wurtzite AlN [P63mc], S on N's site next to Si on Al's site, charge +1, spin 1/2, about Cs symmetry, nucleus: Al with 4 N at 1.88 to 1.94 Å, 2.65 Å from the atom with the most spin, mean of 2 alike by r2SCAN on HSE06 geometries (remark: the isotropic part lacks core polarization) => isotropic ²⁷Al hyperfine coupling a -13.5 MHz, axial ²⁷Al hyperfine coupling b (A∥ = a + 2b) 5.24 MHz
sapphire (Al₂O₃), carbon on the oxygen site complexed with interstitial copper (C_O–Cuᵢ), charge 0, spin 1/2, about C1 symmetry, nucleus: Al with 5 O at 1.87 to 2.04 Å and 1 C at 1.97 Å, 3.55 Å from the atom with the most spin by DFT-HSE06 (remark: the isotropic part lacks core polarization) => isotropic ²⁷Al hyperfine coupling a 42.2 MHz, axial ²⁷Al hyperfine coupling b (A∥ = a + 2b) 3.91 MHz